Calculated properties

At the DD-RSH-CAM level, a Pd substitutional on Ta (Pd$_{\mathrm{Ta}}$) in LiNbO3-type lithium tantalate (remark: less sure for a partly filled d or f shell; a charge may not be stable) shows a (−/2−) CTL above the VBM of 3.51 eV, a (−/2−) CTL below the CBM of 3.03 eV, a (2−/3−) CTL above the VBM of 3.57 eV, a (2−/3−) CTL below the CBM of 2.97 eV, a (3−/4−) CTL above the VBM of 5.66 eV and a (3−/4−) CTL below the CBM of 0.88 eV.
According to r²SCAN, H in an interstitial position (H$_{\mathrm{i}}$) in wurtzite beryllia (net spin 0 μB at charge +1 and 1 μB at charge 0, in a metastable form at charge 0) (remark: one charge is never the lowest (negative U); this method missed its lab check) has a (+/0) CTL above the VBM of 6.00 eV and a (+/0) CTL below the CBM of 2.56 eV.
According to DD-r2SCAN, a defect pair of a La substitutional on Hf and a Ta substitutional on Hf (La$_{\mathrm{Hf}}$–Ta$_{\mathrm{Hf}}$) in ferroelectric orthorhombic hafnia (in its lowest form at each charge) (remark: not checked against measurements) has a (−/3−) CTL above the VBM of 5.74 eV, a pressure coefficient of the (-1/-3) transition level relative to the valence band maximum of 15 meV/GPa and a pressure dependence of the (-1/-3) level depth below E$_{C}$, d(E$_{C}$ − E$_{T}$)/dP of -4 meV/GPa.
At the HSE06 level, a defect pair of a B substitutional on Si and a Mg substitutional on Si (B$_{\mathrm{Si}}$–Mg$_{\mathrm{Si}}$) in quartz (silicon dioxide) (P3$_{2}$21, #154) (in its lowest form at each charge) (remark: not checked against measurements) shows a (−/2−) CTL above the VBM of 3.46 eV.
According to r2SCAN+rVV10 with HSE06 band edges, W in an interstitial position (W$_{\mathrm{i}}$) in Ge$_{4}$Se$_{3}$S (P-1, #2) (an ordered alloy) (remark: a lower state may be missing; spin-orbit coupling matters here, and is left out; less sure for a partly filled d or f shell; a charge may not be stable) has a (4+/3+) CTL above the VBM of 0.18 eV, a (4+/3+) CTL below the CBM of 1.28 eV, a (3+/2+) CTL above the VBM of 0.37 eV, a (3+/2+) CTL below the CBM of 1.08 eV, a (2+/+) CTL above the VBM of 0.52 eV and a (2+/+) CTL below the CBM of 0.93 eV.
According to r2SCAN+rVV10, freestanding 1T-ZrSe$_{2}$ monolayer with one In adatom (remark: a shallow level, mostly set by the cell's size; depends on the cell's size; such values missed their lab check) has a (+/0) CTL above the VBM of 0.67 eV, a (+/0) CTL below the CBM of 0.18 eV and a defect level ε(+1/0) with respect to the vacuum level of -5.32 eV.
According to r²SCAN, a defect pair of a substitutional Si atom and H in an interstitial position (Si$_{\mathrm{C}}$–H$_{\mathrm{i}}$) in carbon (Fd-3m, #227) (net spin 0 μB at charge +1 and 1 μB at charge 0, in a metastable form at charge +1) (remark: the pair isn't bound at some charges; this method missed its lab check) has a (+/0) CTL above the VBM of 1.31 eV and a (+/0) CTL below the CBM of 3.05 eV.
At the HSE06 on r2SCAN geometries level, an excess W atom in non-crystalline Ta$_{3}$N$_{5}$ (mean over cells' lowest sites) (remark: not checked against measurements; a learned potential made the glass; charge or spin leaves the guest in some cells; an electronic state is unsure) shows a (4+/2+) CTL above the VBM of 1.70 eV.
According to DD-r2SCAN, a Cu substitutional on La (Cu$_{\mathrm{La}}$) in A-lanthana (net spin 2 μB at charge +2 and 1 μB at charge +1) (remark: it has rearranged away from the named sites; the same atoms are lower as another defect; the host itself traps this carrier about as well) has a (2+/+) CTL above the VBM of 1.06 eV and a (2+/+) CTL below the CBM of 4.97 eV.
According to HSE06, an Au substitutional on B (Au$_{\mathrm{B}}$) in cubic boron arsenide (F-43m, #216) (remark: spin-orbit coupling matters here, and is left out; less sure for a partly filled d or f shell; a charge may not be stable) has a (−/2−) CTL above the VBM of 1.54 eV and a (−/2−) CTL below the CBM of 0.29 eV.
According to r²SCAN, Au on Si's site next to Sb on Si's site in diamond cubic Si (Fd-3m) (in its lowest form at each charge) (remark: the spin is unsure) has a (+/0) CTL above the VBM of 0.16 eV, a pressure coefficient of the (+1/0) transition level relative to the valence band maximum of -4 meV/GPa and a pressure dependence of the (+1/0) level depth below E$_{C}$, d(E$_{C}$ − E$_{T}$)/dP of -14 meV/GPa.
According to r²SCAN, a defect pair of a Be substitutional on Ga and a Ga vacancy (Be$_{\mathrm{Ga}}$–V$_{\mathrm{Ga}}$) in hexagonal gallium(III) nitride (in its lowest form at each charge) (remark: the spin is unsure; not checked against measurements) has a (−/2−) CTL above the VBM of 1.29 eV, a pressure coefficient of the (-1/-2) transition level relative to the valence band maximum of 2 meV/GPa and a pressure dependence of the (-1/-2) level depth below E$_{C}$, d(E$_{C}$ − E$_{T}$)/dP of 34 meV/GPa.